DFT results

Crystal; Symmetry; Functional; Remark; Mixing energy relative to BN and AlN in the P-6m2 structure [meV atom⁻¹]
AlBN₂; Amm2, #38; r2SCAN+rVV10; doubtful: the cell and its end members may not have kept one structure; 214.6
AlB3N4; P-6m2; rVV10; doubtful: the cell and its end members may not have kept one structure; 596.0